DFT results

Compound; System; Method; Remark; Result
clean (111) facet of Ir; "HfCl4 adsorbed on a full inhibitor layer of (dimethylamino)trimethylsilane (bound by SiMe3(NMe2) → SiC5H14N* + ½ H2; 1.9 per nm²), less one molecule per cell,, 1.59 nm² cell, gas at 10 Pa"; transition-state theory on optB88-vdW//r²SCAN+rVV10; "not checked against measurements; with estimated vibrations"; log10 of the equilibrium fractional coverage by the intact molecule, ignoring reactions (250 °C) 0.0
amorphous MoO3 with 4.1 × 10¹⁴ OH/cm² (model of Mo native oxide); reaction O-H* + Mo(PhEt)2 → O-Mo(PhEt)(PhEt·H)* (Mo(PhEt)2 = bis(ethylbenzene)molybdenum), 1.46 nm² cell; rev-vdW-DF2//r²SCAN+rVV10; "r2SCAN+rVV10 missed its lab check on barriers; a higher saddle may lie on the way; a lower path may exist; one patch of a glass that a learned potential made; other bonds change too"; "activation barrier (from the adsorbed state) 1.64 eV; transition-state energy (relative to the separated reactants) -0.64 eV"
clean (100) facet of Cu; "reaction C5H14NSi* → CH2* + C4H12NSi* at a full inhibitor layer of (dimethylamino)trimethylsilane (bound by SiMe3(NMe2) → SiC5H14N* + ½ H2; 2.0 per nm²), 1.01 nm² cell"; transition-state theory on rev-vdW-DF2//r²SCAN+rVV10; "r2SCAN+rVV10 missed its lab check on layers' densities and losses; an unconfirmed saddle; with estimated vibrations"; "Arrhenius activation energy of the forward reaction (250 °C) 1.04 eV; log10 of the rate constant of the forward reaction in s⁻¹ (250 °C) 3.5; log10 of the forward rate per site in s⁻¹, ignoring the reverse reaction (250 °C) 3.4"
bare Ru(0001); "(cyclopentadienyl)tris(dimethylamido)hafnium adsorbed on a full inhibitor layer of butyltrihydroxysilane (bound by Si(nBu)(OH)3 → SiC4H11O3* + ½ H2; 5.1 per nm²), less one molecule per cell,, 1.57 nm² cell"; transition-state theory on r²SCAN+rVV10; "not checked against measurements; the reference layer relaxed to a lower form; with estimated vibrations"; log10 of the rate constant of molecular desorption in s⁻¹ (150 °C) 11.7
amorphous Si3N4 surface with 4.3 NH2 nm⁻² and 4.3 NH nm⁻²; reaction N-H* + Ir(MeCp)(chd) → N-Ir(chd)* + MeCpH (Ir(MeCp)(chd) = (1,3-cyclohexadiene)(methylcyclopentadienyl)iridium), 1.16 nm² cell; HSE06-D3(BJ)//r²SCAN+rVV10; "r2SCAN+rVV10 missed its lab check on barriers; a higher saddle may lie on the way; its edge-sharing tetrahedra may be unusually reactive; one patch of a glass that a learned potential made; the slab has a lower form"; "activation barrier (from the adsorbed state) 1.99 eV; transition-state energy (relative to the separated reactants) 0.92 eV"
OH-terminated amorphous SiO2 (4.1 OH nm⁻²); reaction O-H* + Mn(EtCp)2 → O-Mn(EtCp)* + EtCpH (Mn(EtCp)2 = bis(ethylcyclopentadienyl)manganese), 1.45 nm² cell; r²SCAN+rVV10; "this method missed its lab check on barriers; one patch of a glass that a learned potential made; the gas's spin state is unsure; the slab has a lower form"; transition-state energy (relative to the separated reactants) -0.83 eV
AlN(0001), with NH2 on three in four of the top Al atoms and NH3 on the rest, carrying the product of N-H* + Ru(EtCp)(NC4H4) → N-Ru(EtCp)* + pyrrole; H2 adsorbed, 1.00 nm² cell; transition-state theory on rev-vdW-DF2//r²SCAN+rVV10; "not checked against measurements; the polar slab has an unscreened field; the precursor's own reaction is doubtful"; "log10 of the rate constant of molecular desorption in s⁻¹ (150 °C) 12.6; log10 of the rate constant of molecular desorption in s⁻¹ (250 °C) 12.6; log10 of the rate constant of molecular desorption in s⁻¹ (350 °C) 12.6; log10 of the rate constant of molecular desorption in s⁻¹ (450 °C) 12.6"
clean (110) facet of Mo; "Mo(CO)6 adsorbed on a full inhibitor layer of 3-hexyne (bound by hexyne → C6H9* + ½ H2; 3.3 per nm²), less one molecule per cell,, 1.54 nm² cell, gas at 10 Pa"; transition-state theory on r²SCAN+rVV10; "not checked against measurements; with estimated vibrations"; log10 of the equilibrium fractional coverage by the intact molecule, ignoring reactions (250 °C) -10.4
OH-terminated amorphous Al2O3 (7.2 OH nm⁻²); reaction O-H* + RuO4 → O-RuO3(OH)*, 1.11 nm² cell, gas at 10 Pa; transition-state theory on optB88-vdW//r²SCAN+rVV10; "r2SCAN+rVV10 missed its lab check on sticking probabilities; includes a surface proton's move; one patch of a glass that a learned potential made; the product can fall back, so it assumes a further step that takes 1 s; the slab has a lower form"; "log10 of the net rate per site in s⁻¹, ignoring competing reactions (150 °C) -10.3; log10 of the net rate per site in s⁻¹, ignoring competing reactions (250 °C) -11.0; log10 of the net rate per site in s⁻¹, ignoring competing reactions (350 °C) -11.4; log10 of the net rate per site in s⁻¹, ignoring competing reactions (450 °C) -11.7"
Ge(100) (2×1) reconstructed surface with every dimer atom capped by one H; tetrakis(dimethylamido)hafnium adsorbed, 1.28 nm² cell; r²SCAN+rVV10; -; shortest distance from the molecule's Hf to the surface's H 3.11 Å
bare C54 TiSi2(001) surface; bis(ethylbenzene)molybdenum adsorbed, 1.57 nm² cell; r²SCAN+rVV10; "the adsorbed molecule has a nearly broken bond; the slab has a lower form"; "shortest distance from the molecule's Mo to the surface's Si 2.49 Å; shortest distance from the molecule's H to the surface's Ti 1.92 Å; shortest distance from the molecule's C to the surface's Ti 2.42 Å; elongation of the molecule's most stretched Mo-C bond on adsorption 81 %; net Bader charge of the adsorbed molecule -0.41 e"
clean tetragonal W2N(001) with a β-Mo2N-type structure; "reaction Ru(EtCp)2 → C14H17Ru* + H* (by C-H scission, on the surface's metal atoms; Ru(EtCp)2 = bis(ethylcyclopentadienyl)ruthenium), 1.46 nm² cell"; r²SCAN+rVV10; "this method missed its lab check on barriers; crowded by its periodic images; the slab has a lower form"; transition-state energy (relative to the separated reactants) -4.22 eV
bare TiN(100) slab; "MoCl5 adsorbed on a full inhibitor layer of 1-octanethiol (bound by OctSH → C8H17S* + ½ H2; 5.6 per nm²), less one molecule per cell,, 1.78 nm² cell, gas at 10 Pa"; transition-state theory on r²SCAN+rVV10; "not checked against measurements; the adsorbed precursor is ionized, so this holds only at about one per cell; the reference layer relaxed to a lower form; with estimated vibrations"; log10 of the equilibrium fractional coverage by the intact molecule, ignoring reactions (400 °C) -6.4
OH-terminated amorphous HfO2 (6.7 OH nm⁻²); "reaction [C4H7O2]* + Hf(NMe2)4 → NMe2* + [C4H7O2]Hf(NMe2)3* (Hf(NMe2)4 = tetrakis(dimethylamido)hafnium) at a full inhibitor layer of butanoic acid (bound by nPrCOOH + OH* → C4H7O2* + H2O; 5.0 per nm²), 1.19 nm² cell"; optB88-vdW//r²SCAN+rVV10; "not checked against measurements; from a constrained structure, not a true saddle; one patch of a glass that a learned potential made"; "transition-state energy (relative to the separated reactants) 2.33 eV; activation barrier (from the adsorbed state) 3.30 eV"
amorphous Ta2O5 with 4.7 OH per nm², carrying the product of O-H* + MoOF4 → O-MoOF3* + HF; reaction MoOF3* + H2 → MoHOF2* + HF, 1.27 nm² cell, gas at 10 Pa; transition-state theory on rev-vdW-DF2//r²SCAN+rVV10; "not checked against measurements; an unconfirmed saddle; one patch of a glass that a learned potential made; the precursor's own reaction is doubtful; the slab has a lower form; with estimated vibrations"; "log10 of the net rate per site in s⁻¹, ignoring competing reactions (150 °C) -12.6; log10 of the net rate per site in s⁻¹, ignoring competing reactions (250 °C) -9.4; log10 of the net rate per site in s⁻¹, ignoring competing reactions (350 °C) -7.3; log10 of the net rate per site in s⁻¹, ignoring competing reactions (450 °C) -5.9"
clean (110) facet of W; "reaction [C4H9S]* + Mo(NtBu)2(NMe2)2 → NMe2* + [C4H9S]Mo(NtBu)2(NMe2) (Mo(NtBu)2(NMe2)2 = bis(tert-butylimido)bis(dimethylamido)molybdenum) at a full inhibitor layer of butanethiol (bound by BuSH → C4H9S* + ½ H2; 6.1 per nm²), less one molecule per cell,, 1.48 nm² cell, gas at 10 Pa"; transition-state theory on r²SCAN+rVV10; "not checked against measurements; from a constrained structure, not a true saddle; the reference layer relaxed to a lower form; with estimated vibrations"; "log10 of the prefactor of the reaction from the adsorbed state in s⁻¹ (250 °C) 9.3; log10 of the rate constant of the reaction from the adsorbed state in s⁻¹ (250 °C) -63.6"
bare cubic TaN(100), distorted; "reaction Hf(NMe2)4 → C8H23HfN4* + H* (by C-H scission, on the surface's metal atoms; Hf(NMe2)4 = tetrakis(dimethylamido)hafnium), 1.54 nm² cell, gas at 10 Pa"; transition-state theory on r²SCAN+rVV10; "this method missed its lab check on sticking probabilities; a structure isn't fully relaxed; includes a rearrangement of the surface; the ideal slab's distortion is peculiar to this cell"; "Arrhenius activation energy of the reaction from the adsorbed state (250 °C) 0.81 eV; log10 of the prefactor of the reaction from the adsorbed state in s⁻¹ (250 °C) 11.3; log10 of the rate constant of the reaction from the adsorbed state in s⁻¹ (250 °C) 3.5"
hydroxylated monoclinic ZrO2(-111), with 4.5 bridging OH per nm², carrying the product of O-H* + Ru(PhEt)(Et-chd) → O-Ru(PhEt)(Et-chd·H)*; H2 adsorbed, 1.33 nm² cell, gas at 10 Pa; transition-state theory on optB88-vdW//r²SCAN+rVV10; not checked against measurements; log10 of the equilibrium fractional coverage by the intact molecule, ignoring reactions (250 °C) -7.4
wz-CoO(0001) with 5.7 bridging OH nm⁻², as a model of the native oxide on cobalt; "H2O adsorbed on a full inhibitor layer of butanethiol (bound by BuSH + OH* → C4H9S* + H2O; 5.7 per nm²), 1.40 nm² cell"; HSE06-D3(BJ)//r²SCAN+rVV10; "r2SCAN+rVV10 missed its lab check on layers' densities and losses; includes a rearrangement of the surface"; molecular adsorption energy (negative if bound) -0.13 eV
2×1 reconstruction of Si(100) with one NH2 and one H coadsorbed on each dimer and NH2 at the same end of every dimer in a row; "reaction [C4H9S]* + Ru(EtCp)2 → EtCp* + [C4H9S]Ru(EtCp) (Ru(EtCp)2 = bis(ethylcyclopentadienyl)ruthenium) at a full inhibitor layer of butanethiol (bound by BuSH + NH2* → C4H9S* + NH3; 3.4 per nm²), less one molecule per cell,, 1.18 nm² cell, gas at 10 Pa"; transition-state theory on rev-vdW-DF2//r²SCAN+rVV10; "not checked against measurements; a higher saddle may lie on the way; crowded by its periodic images; from a constrained structure, not a true saddle; with estimated vibrations"; log10 of the rate constant of the reaction from the adsorbed state in s⁻¹ (250 °C) -24.9
Si0.5Ge0.5(100)-(2×1), with one H on each dimer atom versus methylated amorphous SiO2 (a model of SiOCH), with 2.8 Si-CH3 and 1.4 OH per nm²; initial uptake of tricarbonyl(2,3-dimethylbutadiene)ruthenium with no inhibitor, precursor at 10 Pa; transition-state theory on optB88-vdW//r²SCAN+rVV10 (no better than guessing on published processes); "r2SCAN+rVV10 missed its lab check on sticking probabilities; first steps on ideal surfaces, not a film's selectivity; one patch of a glass that a learned potential made; the limits are for a further step that takes 1 s or no time; the slab may have a lower form; this approach missed its lab check on selectivity; uptake on H-terminated SiGe may be too low; uptake on SiOCH may be too low"; "lower limit of log10 of the uptake rate on H-terminated SiGe over that on SiOCH (250 °C) -2.8; lower limit of log10 of the uptake rate on H-terminated SiGe over that on SiOCH (350 °C) -2.0; upper limit of log10 of the uptake rate on H-terminated SiGe over that on SiOCH (250 °C) -1.0; upper limit of log10 of the uptake rate on H-terminated SiGe over that on SiOCH (350 °C) 0.5"
bare Si-Co-Si-terminated CoSi2(111) surface; "reaction C4H9S* → C4H9* + S* at a full inhibitor layer of butanethiol (bound by BuSH → C4H9S* + H*; 3.6 per nm²), 1.10 nm² cell"; transition-state theory on optB88-vdW//r²SCAN+rVV10; "r2SCAN+rVV10 missed its lab check on layers' densities and losses; the loss may only thin the layer; the products may lie far above their lowest places; with estimated vibrations"; "log10 of the net rate per site in s⁻¹, ignoring competing reactions (150 °C) -2.0; log10 of the net rate per site in s⁻¹, ignoring competing reactions (250 °C) 1.0; log10 of the net rate per site in s⁻¹, ignoring competing reactions (350 °C) 3.0; log10 of the net rate per site in s⁻¹, ignoring competing reactions (450 °C) 4.5"
bare Mo(110) as against amorphous SiO2 with 4.1 × 10¹⁴ OH/cm²; initial uptake of bis(acetylacetonato)dicarbonylruthenium with no inhibitor, precursor at 10 Pa; transition-state theory on optB88-vdW//r²SCAN+rVV10 (no better than guessing on published processes); "r2SCAN+rVV10 missed its lab check on sticking probabilities; first steps on ideal surfaces, not a film's selectivity; one patch of a glass that a learned potential made; the limits are for a further step that takes 1 s or no time; the slab has a lower form; this approach missed its lab check on selectivity; uptake on Mo(110) may be too high; uptake on SiO2 is rough"; "lower limit of log10 of the uptake rate on Mo(110) over that on SiO2 (150 °C) 0.0; upper limit of log10 of the uptake rate on Mo(110) over that on SiO2 (150 °C) 7.6"